First-principles data

Task: estimate the TASK result for a missing O atom near the interface of noncrystalline Al2O3 with the β-Ga2O3(-201) surface (6.0 Å into β-Ga2O3 from interface 1) (remark: one site in one model; the same calculation in HSE06 missed its lab check).
Answer: ε(+2/0) − E_VBM(β-Ga2O3) 2.47 eV

Task: estimate the rev-vdW-DF2 result for the band of the bend of CH bonded to two C and Ru (the 6th highest in wavenumber of 6 such; 5 modes per cell) at the reacting site after the step O-H* + RuCp2 → O-Ru(C5H5)* + CpH on hydroxylated monoclinic HfO2(-111), with 2.3 terminal OH and 2.3 bridging OH per nm² (1.3 nm² cell) (remark: not checked against measurements; the product may have lower forms).
Answer: IR intensity per cell with the field normal to the surface 28 km/mol

Q: What does hybrid DFT (HSE06) give for H_i near the interfaces of ZrO2 with a SiO2 interlayer on Si(001) (2.4 Å into the amorphous ZrO2 from interface 2, the first interface of SiO2 with ZrO2, bonded to 1 O at charge +1, bonded to 2 Zr at charge -1, Fermi level at the VBM of Si, against H2 molecules) (remark: one site in one model; the H stays a proton, with its electrons on the stack's own atoms; not checked against measurements)?
A: The defect formation energy in charge state 0 is 0.61 eV.

Q: What does hybrid DFT (HSE06) give for Si_Zn in Zn4SeS3 in P-43m, No. 215 (ordered phase of the alloy)?
A: The max. stable charge state q is 2 e and the lower limit of the stable charge states is 0.00 e.

Q: What does DFT (r2SCAN) give for an In atom (bonded to 5 O; 3.97 Å from the defect) at an O vacancy with one H 3.0 Å away (charge -1; as H on metal; the missing O was bonded to 1 In and 2 Zn; the metals nearest to the vacant site are In at 1.5 Å, Zn at 1.7 Å, Zn at 2.6 Å, Ga at 3.1 Å and Zn at 3.1 Å) in amorphous In-Ga-Zn-O (In:Ga:Zn = 1:1:4) (remark: such values missed their lab check, which had only other elements; a learned potential made the glass; metals trap two of the electrons, and in HSE06 such forms are almost never as stable as charge +1)?
A: The C_Q (e²qQ/h) of ¹¹⁵In is -245 MHz and the EFG asymmetry parameter η is 0.56.

Task: estimate the transition-state theory with Eckart tunneling on ωB97M-V//ωB97X-D3(BJ) result for gas-phase ligand exchange between In(CH3)3 and SiF4 to form In(CH3)2F and SiF3CH3 (remark: not checked against measurements).
Answer: log10(k_∞/cm³ molecule⁻¹ s⁻¹) at 100 °C -23.3, log10(k_∞/cm³ molecule⁻¹ s⁻¹) at 200 °C -21.5, log10(k_∞/cm³ molecule⁻¹ s⁻¹) at 300 °C -20.3 and log10(k_∞/cm³ molecule⁻¹ s⁻¹) at 400 °C -19.4

Task: estimate the optB88-vdW//rev-vdW-DF2 result for the reaction Ru(cymene)(tmm)* + O* → Ru(cyclo[C(C(CH3)2)CHCHC(CH3)CHCH])(tmm)* + OH* on Ru(0001) precovered with 7.5 O per nm² (1.59 nm² cell, cymene: p-cymene, tmm: trimethylenemethane) (remark: the same calculation in rev-vdW-DF2 missed its lab check on clean surfaces' barriers).
Answer: activation energy relative to the separately adsorbed reactants 1.19 eV

Task: estimate the PBEsol on r2SCAN+rVV10 geometries result for the TiN/Al0.67Sc0.33N/TiN stack in short circuit ((0001)-oriented wurtzite film, Ti-terminated (111) electrodes) (8 cation planes thick, ordered alloy with zigzag chains of the rarer cation, rock-salt TiN strained to fit the film, single domain, with Al in place of the metal of the electrode's first plane at its top interface, polarized toward the top interface) (remark: not checked against measurements; the electrode is strained by up to 5.6%).
Answer: n-type barrier-height shift at the top interface compared with the unmodified one -0.18 eV

Task: estimate the PBEsol ΔSCF on HSE06 geometries result for a Hf atom (bonded to 6 O at 1.95 to 2.49 Å; 0.8 Å into the amorphous SiO2 from the SiO2/HfO2 interface nearest the channel's lower face) in a stack of HfO2 with an interfacial layer of SiO2 on Si0.75Ge0.25(001) strained to match silicon (remark: atoms' shifts narrowly missed their lab check; one small model of the interface; the alloy is an ordered stand-in; a final state kept from drawing electrons into an empty level; the frozen core made Hf's shifts 21% too large in test molecules; includes this model's interface dipole).
Answer: core-level shift (CLS) of Hf 4f from its mean binding energy at interior sites of the amorphous HfO2 0.46 eV, Hf 4f BE shift due to initial-state effects, relative to the average BE inside the a-HfO2 layer 0.23 eV and Hf 4f final-state shift vs. the mean BE inside the a-HfO2 layer 0.23 eV

Task: estimate the TASK on r2SCAN geometries result for InAs (F-43m) at a substitutional Ca doping level of 5.6×10²⁰ cm⁻³ (In-site dopant fraction x = 3.12%) (regular array of uncharged dopant atoms, r2SCAN+rVV10-optimized cell of the undoped host, spin-orbit effects omitted) (remark: the same calculation in HSE06 missed its lab check).
Answer: computed shift in bandgap energy from the undoped to the doped crystal (host-like band edges) 0.110 eV

Task: estimate the optB86b-vdW on r2SCAN geometries result for dissolved Y in TiSi2 in Fddd (rich limits set by the pure elements or spontaneous vacancies, ignoring other compounds) (remark: the same calculation in r2SCAN missed its lab check; this route is in doubt).
Answer: activation energy for Ti-vacancy-mediated diffusion at equilibrium under Ti-rich conditions, referenced to the most stable site 8.07 eV and activation energy for Ti-vacancy-mediated diffusion at equilibrium under Si-rich conditions, referenced to the most stable site 5.74 eV

Q: What does DFT (r2SCAN) give for an O atom (bonded to 2 In and 1 Ga; 3.08 Å from the defect) at an O vacancy holding one H (charge +1; as H on metal; the missing O was bonded to 3 In and 1 Ga; nearest metals In at 2.0 Å, In at 2.1 Å, Ga at 2.4 Å, In at 2.6 Å and In at 3.8 Å) in amorphous In-Ga-O with In:Ga = 1:1 (remark: not checked against measurements; a learned potential made the glass; without the cell's charged background, about 0.2 eV higher per unit of positive charge; with the core hole its sign may differ)?
A: The O 1s binding energy shift in the initial-state approximation, relative to the O mean in the pristine film is 0.16 eV and the initial-state oxygen 1s core-electron binding energy minus that of the same atom without the defect is 0.11 eV.

Q: What does DFT-PBEsol give for the band of the symmetric Si-Cl stretch of Cl bonded to Si (mixed with the Ge-Si stretch of Si bonded to three Cl and Ge; the higher in wavenumber of 2 such; one mode per cell) at the reacting site after the step SiHCl3(g) → SiCl3* + H* (at the two atoms of one dimer (bare Si and bare Ge)) on clean Si(001)-(2×1) surface (2.4 nm² surface cell) (remark: not checked against measurements; the product may have lower forms; rough, from few k-points)?
A: The in-plane IR intensity per cell (x + y) is 190 km/mol.

Task: estimate the DFT (r2SCAN) result for an O atom (bonded to 2 Ga and 2 Zn; 3.32 Å from the defect) at an O vacancy (charge +2; the missing O was bonded to 1 In, 1 Ga and 2 Zn; nearest metals Ga at 2.0 Å, Zn at 2.1 Å, Zn at 2.5 Å, In at 2.7 Å and Ga at 3.5 Å) in amorphous In-Ga-Zn-O (In:Ga:Zn = 1:3:2) (remark: such values missed their lab check; a learned potential made the glass; includes a lasting rearrangement of the glass).
Answer: C_Q (e²qQ/h) of ¹⁷O 2.34 MHz and EFG asymmetry parameter η 0.35

Task: estimate the ωB97M-V/SMD//B3LYP-D4 with no outer waters result for the [Sn(C6H4O7)(H2O)]²⁻ dianion in the aqueous phase (distorted seesaw, singlet, ligand bound by 1 alcohol O and 2 carboxyl O; ligand, in any protonation state: citrate).
Answer: ε_HOMO -9.048 eV, LUMO energy (may be a diffuse state) 0.870 eV, solvation energy ΔE_solv in implicit solvent -779.5 kJ/mol and dipole moment (origin at the center of mass) 15.36 D

Task: estimate the r2SCAN+rVV10 result for a free-standing (111) film of 5 cation layers cut from non-polar orthorhombic (Pbcn) Hf0.5Zr0.5O2 (indexed on a 4.9 × 5.7 × 5.2 Å cell, Hf and Zr in alternate planes, with 2 H2O taken up on each face per 48 Å² cell) (remark: not checked against measurements; it may have no barrier to the lower form; only metastable).
Answer: total energy referenced to the bulk monoclinic (P21/c) crystal and isolated H2O molecules at T = 0 K 238.3 meV per cation and excess energy over the most stable geometry identified for the same slab 65 meV per cation

Q: What does ωB97X-D3(BJ) give for gas-phase ligand exchange between SnH(CH3)3 and AlH3 to form SnH2(CH3)2 and AlH2(CH3)?
A: The activation entropy at 298 K and 1 bar relative to the separated reactants on the singlet surface is -153.5 J/(mol K) and the zero-point energy of the singlet transition state relative to the separated reactants is 11.4 kJ/mol.

Q: What does LAK on r2SCAN geometries give for an O atom (bonded to 1 In and 2 Ga; 3.38 Å from the defect) at an O vacancy (charge 0; the missing O was bonded to 2 In and 1 Ga; nearest metals Ga at 1.4 Å, In at 2.1 Å, In at 2.5 Å, Ga at 2.9 Å and Ga at 3.3 Å) in amorphous In-Ga-O with In:Ga = 1:2 (remark: such values missed their lab check; a learned potential made the glass; the sign means little, as η is near 1)?
A: The C_Q (e²qQ/h) of ¹⁷O is 4.81 MHz.

Q: What does r2SCAN+rVV10 give for SiMe2(NMe2)2 adsorbed on fluorinated rutile TiO2(110), with 5.2 terminal F and 5.2 bridging F per nm² (coverage 0.87 per nm², intact) (remark: the gap nearly closes, so it's sensitive to the cell and method; the surface is metastable, as it has a lower form)?
A: The deformation energy of the surface is 0.34 eV, the deformation energy of the adsorbate is 0.21 eV, the interaction energy (E_int) of the distorted fragments, adsorbate and surface is -1.81 eV and the dispersion component of the adsorption energy from the nonlocal correlation functional is -0.50 eV.

Task: estimate the PBE0-D3(BJ)//ωB97X-D3(BJ) result for the gas-phase Si(CH3)2(OCH3)2···Al(CH3)3 adduct formed prior to ligand exchange to Si(CH3)3(OCH3) and Al(CH3O)(CH3)2 (in the singlet electronic state) (remark: not checked against measurements).
Answer: enthalpy relative to the separated reactants at 298 K -79.4 kJ/mol

Task: estimate the hybrid DFT (HSE06) result for C_Al in GaAlSb2 in P-4m2, No. 115 (ordered phase of the alloy) (remark: a charge may not be stable; this method missed its lab check).
Answer: lower limit of the stable charge states -1 e

Q: What does DFT (LDA) give for Pca2₁ Hf0.5Zr0.5O2 with La on 6.25% and Ta on 6.25% of the cation sites (film orientation (001), biaxial strain +2%, one Hf14Zr14La2Ta2O64 SQS, switching path: uniform, polar ↔ spacer layer swap) (remark: the same calculation in r2SCAN+rVV10 missed its lab check; real films switch at far lower fields)?
A: The intrinsic coercive field from the maximum slope of the switching path, forward is 26.8 MV/cm and the intrinsic coercive field from the maximum slope of the switching path, backward is 28.0 MV/cm.

Task: estimate the DFT (r2SCAN) result for the metal atom (of those within 4 Å) whose 1s level changes most at interstitial H (charge +1) in amorphous InGaZnO4 with a low mass density of 5.53 g cm⁻³ (remark: such values missed their lab check, which had only other elements; a learned potential made the glass; some sites include a lasting rearrangement of the glass).
Answer: mean magnitude of the ¹¹⁵In quadrupolar coupling constant C_Q over 12 sites where that atom is In 249 MHz, ¹¹⁵In nuclear quadrupole coupling constant C_Q (absolute value, minimum over 12 indium sites) 163 MHz, highest absolute value of C_Q(¹¹⁵In) across 12 sites occupied by indium 328 MHz, ¹¹⁵In NQCC (C_Q) magnitude scatter (1σ, N = 12 In sites) 47 MHz and mean abs(C_Q) of ¹¹⁵In bonded to 5 O (8 sites) 264 MHz

Task: estimate the G0W0@ωB97X-D3(BJ)//ωB97X-D3(BJ) result for gaseous NbO2(OH) (name: hydroxodioxoniobium) (remark: not checked against measurements).
Answer: vertical ionization energy from occupied level 7 (counted from the HOMO, degenerate levels as one) 13.7 eV, vertical ionization energy from occupied level 8 (counted from the HOMO, degenerate levels as one) 17.4 eV, vertical ionization energy from occupied level 9 (counted from the HOMO, degenerate levels as one) 27.0 eV and vertical ionization energy from occupied level 10 (counted from the HOMO, degenerate levels as one) 30.8 eV